Simulation summary

[HSE06] near-interface interstitial H atom in the HfO2-on-GaAs(110) stack, 1.9 Å into the GaAs from interface 2, the lower (110) face of GaAs against HfO2, bonded to 1 As + 1 Ga at charge +1, bonded to 1 Ga at charge -1 (remark: one site in one model; a metastable level; includes a wider rearrangement of the stack; not converged with the cell's size; this method missed its lab check): Fermi level position above the GaAs VBM where the stable charge state changes between 0 and -1 = 0.01 eV, E_CBM(GaAs) − ε(0/-1) = 1.24 eV, E_t − E_v (0/-1), a-HfO2 = 3.13 eV, CTL (0/-1) depth below the a-HfO2 CBM = 2.42 eV